{"formula": "BeCdSSe", "sg": "P3m1", "case": "(11-20) surface, 5.7 Å film", "xc": "HISS", "calculated smallest direct gap [eV]": 3.521}
{"formula": "Zn₃MgTe₄", "case": "thin (112̄0)-oriented layer, about 11 Å thick, with sulfur in place of the outermost tellurium", "xc": "DFT-PBEsol", "calculated smallest direct gap [eV]": 1.979}
{"formula": "SrCuInSe3", "sg": "P21/m", "xc": "DFT-PBEsol", "calculated smallest direct gap [eV]": 0.159}
{"formula": "CsClF₂", "sg": "Pnnm", "xc": "hybrid DFT (HSE06)", "calculated smallest direct gap [eV]": 5.998}